DFT results

Ti3Ni4 (R-3) by r²SCAN => DOS within ~0.4 eV of E_F 0.786 states/eV per atom
BaMg2P2O8 (P-3), -2% biaxial strain in the (0001) plane by HSE06 => atomic volume 15.0 A^3/atom
copper zinc germanium selenide (Aem2) by PBEsol => energy per atom referenced to the I-42m atomic arrangement 0.294 meV atom⁻¹
TiMnCo6 (P4/mmm) by PBEsol => DOS within ~0.2 eV of E_F 1.198 states/eV per atom, spin polarization P close to the Fermi level 24.76 %, max. atomic spin moment m_s 1.602 μ_B
Ag3InAl2Se6 (I-4) by PET-MAD-S 1.6 (machine-learned potential) => elastic stiffness coefficient c44 21.54 GPa, Poisson's ratio (Hill) 0.360, longitudinal acoustic velocity (polycrystalline average) 3.768 km/s, transverse wave speed c_T in a polycrystalline solid 1.763 km/s, θ_D from the mean sound velocity 200.2 K
NiV2Si2 (P4/mbm) by SevenNet-0 (machine-learned potential) => Hill-averaged shear modulus G_H 71.16 GPa, Young's modulus E in the Hill approximation 191.7 GPa, elastic stiffness coefficient c11 314.2 GPa, elastic stiffness coefficient c12 177.5 GPa, elastic stiffness coefficient c13 177.7 GPa, elastic stiffness coefficient c33 223.4 GPa
MgAs2O6 (P-42_1m) by r²SCAN => directional harmonic mean hole mass ⟨1/m_h*⟩⁻¹ 2.351 m₀, Hill-averaged shear modulus G_H 93.17 GPa, Young's modulus E in the Hill approximation 237.4 GPa, elastic stiffness coefficient c13 125.8 GPa, elastic stiffness coefficient c33 407.0 GPa
alpha-BaZrP2O8 (C2/m) by HSE06 => atomic volume 15.1 A^3/atom
In6Al2Sb3As5 (R3m), external pressure of 4 GPa by PBEsol => atomic volume 27.4 A^3/atom
Cr2S2ClI (Pmm2) by r²SCANh => magnetic moment 1.00 μ_B/atom
WCo2Al (Fm-3m) by EAM (force field) => Hill-averaged shear modulus G_H 40.01 GPa, Young's modulus E in the Hill approximation 110.8 GPa, elastic stiffness coefficient c11 180.8 GPa, elastic stiffness coefficient c12 149.8 GPa, elastic stiffness coefficient c44 73.82 GPa, Poisson's ratio (Hill) 0.385
Ba2LuRuO6 (Fm-3m) by WC => magnetic moment 0.29 μ_B/atom